First-principles data

AuCu3Rh2La4 in Cm, -1% equibiaxial strain in (001); GGA-PBEsol; volume: 22 Å³ per atom
CuZrMg2 in I4/mmm; HSE12s; density of states within about 0.2 eV of the Fermi level: 0.345 states/eV per atom
NbTa3O6 in P-1, uniaxially strained by +1.2% along [100]; GGA-PBEsol (remark: doubtful); electron effective mass: 1.71 electron masses
Sn3WS4Se4 in R3m; SCAN; reflectance at 589 nm: 34.26 %; refractive index at 589 nm: 2.503; extinction coefficient at 589 nm: 1.720; refractive index at 193 nm: 2.129; extinction coefficient at 193 nm: 2.394
B4NP2As in P3m1, pressurized to 2.5 GPa; r2SCAN0; calculated band gap: 1.4 eV
vanadium pentoxide in Pbam, +4.5% shear, axes [010] and [001]; r²SCAN; mean distance to the nearest neighbour: 1.690 Å; shortest distance from O to its first shell of neighbours: 1.631 Å; longest distance from O to its first shell of neighbours: 1.821 Å
SrCa2Al4O9 in R32; r²SCAN; volume: 11 Å³ per atom
VYOSe2 in C2/m, ferromagnetic (001) sheets with alternating magnetization; BEEF-vdW; density of states within about 0.2 eV of the Fermi level: 0.664 states/eV per atom; largest spin moment on one atom: 1.827 μB